Simulation summary

Task: estimate the r2SCAN+rVV10 result for La3AsTe3 (space group R3c).
Answer: volume 31 Å³/atom

Task: estimate the DFT-r2SCAN result for Sr23SiO24 (space group Amm2).
Answer: volume 17 Å³/atom